Simulation summary

HSE06 on r2SCAN geometries predicts that an O atom (bonded to 1 In and 2 Ga at 1.82 to 2.09 Å) (the higher in coupling of 2 such) in amorphous InGaZnO4 of low density (4.75 g/cm³) (defect-free, quenched sample 3) (remark: such values missed their lab check; a learned potential made the glass) has a NQCC C_Q for ¹⁷O of 5.52 MHz.